Computed values

r2SCAN meta-GGA predicts that CsCl-type ThBi has a bulk modulus of 74 GPa.
r²SCAN+rVV10 gives the (112) surface plane of Zn2SiS4 in I-4, tetragonal a surface energy of 0.75 J/m2.
r²SCAN+rVV10 predicts that the (211) surface plane of ScAu2Al in Fm-3m, cubic has a work function of 4.05 eV.
HSE06 hybrid DFT predicts that RaNb2O6 in P2_1/c, monoclinic has a theoretical band gap of 4.11 eV.
HSE06 hybrid DFT gives MgZrO3 in R-3, rhombohedral a theoretical least direct gap of 6.23 eV and a theoretical band gap with spin-orbit coupling of 6.21 eV.
r²SCAN+rVV10 predicts that SbAs3Te6 in P21/m has a formation energy of -0.01 eV/atom.
vdW-DF3-opt2 predicts that Ba4Cu in P-3m1, trigonal has a density of 4.14 g/cm³, an energy above competing phases of 14 meV/atom and a states at Fermi level of 1.28 per eV per atom.
r2SCAN meta-GGA gives the (02-21) surface plane of Sr3Mg8Sc(PO4)8 in P3, trigonal a surface energy of 0.60 J/m2.
r2SCAN meta-GGA predicts that the (102) surface plane of MoPd in Pmma, orthorhombic has a surface energy of 2.41 J/m2.
r2SCAN meta-GGA predicts that HfZr2Ni in Cmcm has a density of 8.89 g/cm³, an energy above competing phases of 25 meV/atom, a cohesive energy of 5.84 eV/atom and a states at Fermi level of 1.09 per eV per atom.
r2SCAN meta-GGA predicts that MnIr2 in Immm, orthorhombic has a gain of a non-collinear order over the lowest collinear one of 9.0 meV per magnetic atom, a gain of a non-collinear order with the crystal held of 15.6 meV per magnetic atom, a gain of a non-coplanar order over the lowest flat or collinear one of 0.0 meV per magnetic atom, a gain of the lowest order found, collinear or not, over the try's own of 44.1 meV per magnetic atom, an angle between the nearest spins that lie on no one line of 120 ° and a net moment per magnetic atom with spins free to turn of 0.00 μB.
optB86b-vdW gives TlCl in Cmcm, orthorhombic a net magnetic moment of 0.00 μB/atom.
r²SCAN+rVV10 predicts that the (10-11) surface plane of PaAg2 in P6/mmm, hexagonal has a work function of 3.74 eV.
HSE06 hybrid DFT gives Cs2GaF5 in Pnma, orthorhombic a theoretical band gap of 8.19 eV.
r²SCAN+D4 gives DyTh2 in P-3m1, trigonal a volume of 31.7 Å³/atom.
r²SCAN+rVV10 gives BiSbTe2S in R3m, rhombohedral a bulk modulus of 31 GPa.
r2SCAN meta-GGA predicts that Ti4In2C in I4_1/amd, tetragonal has a formation energy of -0.52 eV/atom.
r2SCAN meta-GGA gives Ta5B6 in Cmmm, orthorhombic a surface energy of the lowest termination of the easiest face at the B-rich limit of 2.94 J/m² and a work function of the lowest termination of the easiest face at the B-rich limit of 4.37 eV.
r2SCAN meta-GGA gives orthorhombic Y2W3O12 a volume of 21.1 Å³/atom.
r²SCAN+rVV10 predicts that the (100) surface plane of Mg2VN3 in Cmc2_1, orthorhombic has an ionization energy of 4.37 eV.
r2SCAN meta-GGA gives Sr8RhPa3F44 in P1, triclinic a volume of 16.0 Å³/atom.
r2SCAN meta-GGA predicts that the (111) surface plane of DyPd2Sn in Fm-3m, cubic has a surface energy of 1.27 J/m2.
r2SCAN meta-GGA predicts that the (102) surface plane of NbCuSi2 in P4/nmm, tetragonal has a surface energy of 2.12 J/m2.
r²SCAN+rVV10 predicts that AgZn2AlS4 in I-42m, tetragonal has a volume of 20.1 Å³/atom.
r²SCAN+rVV10 predicts that the (101) surface plane of KBiP2S6 in P2_1, monoclinic has an ionization energy of 5.78 eV.
DFT (PBEsol) predicts that Ca2SnO4 in Pbam has a mean surface energy of the equilibrium shape of 1.07 J/m², a share of the equilibrium shape on its main form of face of 38 %, a flatness of the equilibrium shape of 1.05, an elongation of the equilibrium shape of 1.43, a sphericity of the equilibrium shape of 0.89 and a formation energy of a 5 nm particle of -2.461 eV per atom.
r2SCAN meta-GGA predicts that the (001) surface plane of V3GaO in Cmcm, orthorhombic has a surface energy of 1.79 J/m2.
r2SCAN meta-GGA gives C14 HfFe2 in P6_3/mmc, hexagonal an energy of the cheapest swap of two unlike atoms of 2.11 eV.
r2SCAN meta-GGA predicts that B1 BaO has a shear modulus of 37 GPa and a Young's modulus of 96 GPa. When it is measured, the shear modulus is 35.37 GPa (rock salt, 298 K, adiabatic, Hill average of single-crystal constants, ultrasonic pulse).
r2SCAN meta-GGA predicts that TlNbO4 in P2/c has a net magnetic moment of 0.00 μB/atom.
HSE06 hybrid DFT predicts that α-AgVO3 has a theoretical least direct gap of 3.36 eV.
r²SCAN+rVV10 gives InTeS in P2_1/c, monoclinic a net magnetic moment of 0.00 μB/atom.